Calculated properties

- hexagonal FeCoSi (P63/mmc): DFT-PBEsol E_form -0.44 eV/atom